Calculated properties

BiAg₅Pd₆ (Immm) by r2SCAN meta-GGA → imaginary part of the interband dielectric function at 0.5 eV 83, imaginary part of the interband dielectric function at 0.75 eV 53, imaginary part of the interband dielectric function at 1 eV 32, imaginary part of the interband dielectric function at 1.25 eV 27, imaginary part of the interband dielectric function at 1.5 eV 22, imaginary part of the interband dielectric function at 2 eV 17